At the optB86b-vdW level, Ga2Ir2LaSr in P-3m1 shows an electronic DOS in a window of about ±0.4 eV centered on the Fermi energy of 0.590 states/eV per atom. According to N12, SbGaS2Te(010) in Cc (13.9 Å thin film) has an electron affinity (EA) of 3.92 eV. According to DFT-r2SCAN, the Vac_W^{×} defect (site 3 of 6) in W14TaZr in Cmmm (cell size N_atoms = 32) has an electronic DOS in a window of about ±0.4 eV centered on the Fermi energy of 0.486 states/eV per atom. According to PET-OMat-S (machine-learned potential), the Nb_W^{×} defect (next to 4 Nb and 4 W) in W3Nb in Fm-3m (32-site supercell, μ_W at the W-rich limit) has an E_f of 0.21 eV. At the HISS level, Au2EuGe2(100) in I4/mmm (4.4 Å thin film) shows an electronic DOS in a window of about ±0.2 eV centered on the Fermi energy of 0.380 states/eV per atom, a spin polarization around the Fermi energy of 6.91 % and a largest atomic spin magnetic moment of 7.033 μ_B. According to DFT-r2SCAN, the Y_Cr^{×} defect in CrMnYSi2 in I-4m2 (cell size N_atoms = 25) has a mean radial shift ⟨Δr⟩ of the defect's first neighbours (negative if inward) of 0.182 Å and a maximum change in position of a host atom of 0.184 Å. According to r2SCAN+D3(BJ), the (11-20) surface of MgSc4PdCu2 in R-3m (7.0 Å film) has an electronic DOS in a window of about ±0.2 eV centered on the Fermi energy of 0.998 states/eV per atom. At the DFT-r2SCAN level, Zn4CaSr3O8 in Pm shows a formation energy of -2.36 eV atom⁻¹. According to DFT-r2SCAN, the (010) surface of SrSbO2Cl in P21/m (8.3 Å film) has a γ_surf of 0.45 J/m2. At the DFT-r2SCAN level, Pt2CoRh(11-20) in R-3m (8.1 Å thin film) shows a magnetic moment of 1.09 μB per atom. At the MACE-MPA-0 (machine-learned potential) level, Zr2Te3Se in Cm shows a mean atomic volume of 25.6 Å³/atom. According to r2SCAN+SOC, BiSnAu(110) in F-43m (9.7 Å thin film) has a γ_surf of 0.35 J/m2. According to BEEF-vdW, a neutral Pt vacancy (site 4 of 4) in Pt4S6SeTe in P3m1 (36-atom cell) has an electronic DOS in a window of about ±0.4 eV centered on the Fermi energy of 0.314 states/eV per atom. According to DD-RSH-CAM, Mg2Sr3BaSi4O14 in Cm has a calculated Eg of 8.58 eV. According to MACE-MPA-0 (machine-learned potential), RhLaGe(11-20) in P6_3/mmc (4.2 Å thin film) has a γ_surf of 1.00 J/m2. According to r2SCAN+rVV10, InY4Se3 in I4/mmm has a formation energy of -1.72 eV atom⁻¹. At the SOGGA level, Rh2Co2Hg2AlGa in P-4m2 shows a magnetic moment of 0.05 μB per atom. At the PET-OMat-S (machine-learned potential) level, a neutral As vacancy (3-fold site) in AlB5P4As2 in P3m1 (36-atom cell, from the pure elements) shows an E_f of 2.38 eV. At the DFT-r2SCAN level, the (001) surface of Au4Al in P213 (3.5 Å film) (remark: doubtful) shows a workfunction of 4.87 eV. At the BEEF-vdW level, TaAgCu2SSe3 in Cm shows an orientationally averaged effective hole mass (harmonic average) of 0.772 m₀ and a mixing enthalpy with respect to R3m Ag3TaSSe3 and R3m Cu3TaSSe3 of -7.236 meV atom⁻¹. At the DFT (LDA) level, Zr5Ti3N8 in P4/mmm shows an electronic DOS in a window of about ±0.4 eV centered on the Fermi energy of 0.385 states/eV per atom. According to r2SCAN+SOC, InPd3(100) in Pmmn (4.6 Å thin film) has a γ_surf of 1.31 J/m2. According to DFT-HSE06, the Vac_W^{×} defect in MoTiW2Te8 in P1 (vs. pure elements, 24 atoms/cell) (remark: doubtful: it includes the strain energy of another functional's geometry) has an E_f of 3.01 eV. According to DFT-PBEsol, the Hf_Ga defect (6-fold site) in monoclinic gallium(III) oxide (1 out of 12) has a calculated widest DOS gap near the Fermi level EF of 2.176 eV and a calculated E_LUMO − E_HOMO of 0.000 eV. Experiment gives undoped Ga2O3 (C2/m) a band gap of 4.9 eV (direct). According to PET-OMAD-S (machine-learned potential), the (110) surface of YSc4 in I4/m (5.2 Å film) has a γ_surf of 1.30 J/m2. According to DFT-PBEsol, NiPtSb4(110) in P2/m (9.5 Å thin film) has a γ_surf of 0.75 J/m2. According to DFT-r2SCAN, Mg5SSe4 in Immm has a formation energy of -1.50 eV atom⁻¹. According to DFT-r2SCAN, the Bi_Ge defect in PtCuSrGe2 in I-4m2 (1 out of 10) has an electronic DOS in a window of about ±0.4 eV centered on the Fermi energy of 0.387 states/eV per atom. According to SevenNet-0+D3(BJ) (machine-learned potential), a sheet of Sn4PtS10 in C2/m (1 layer) has a formation energy of -0.43 eV atom⁻¹. At the DFT-PBEsol level, MgSnSb2 in I-42d shows an effective mass of electrons of 0.04 m₀. According to DFT-r2SCAN, the Ag_Au defect in Sn3Au2 in R-3c (1 out of 12) has a substitutional energy of 0.65 eV. At the DFT-PBEsol level, V3Ni4Si4 in Immm shows a cell length a of 3.604 Å, a b lattice parameter of 6.248 Å and a unit-cell edge length c of 11.75 Å.